First-principles data

cobalt palladium zinc nitride CoPdZn2N (P4/mmm) by MACE-MPA-0 (machine-learned potential) => lowest zone-center optical phonon frequency (negative if imaginary) -36.21 cm-1
InAl3P3N (P3m1) by PBEsol => lowest zone-center optical phonon frequency (negative if imaginary) 56.32 cm-1
rubidium platinum selenide Rb2PtSe2 (Immm), lattice parameters set to Rb2PtS2 values by PBEsol => lowest zone-center optical phonon frequency (negative if imaginary) 47.88 cm-1
NbZrGe2As2 (P4mm), lattice parameters set to HfZrGe2As2 values by PBEsol => lowest zone-center optical phonon frequency (negative if imaginary) 97.22 cm-1
intermetallic Y2HfTi3Ir4 (C222), under uniaxial strain of +1.6% in the [100] direction, other dimensions fixed by r²SCAN => lowest zone-center optical phonon frequency (negative if imaginary) 62.86 cm-1
intermetallic W2Ta (Cmcm) by MACE-MPA-0 (machine-learned potential) => lowest zone-center optical phonon frequency (negative if imaginary) 118.7 cm-1
Pb4SiGe3 (P3m1) by r²SCAN => lowest zone-center optical phonon frequency (negative if imaginary) 24.83 cm-1
Hf2Pt3Al (R-3m) by PBEsol => lowest zone-center optical phonon frequency (negative if imaginary) -36.31 cm-1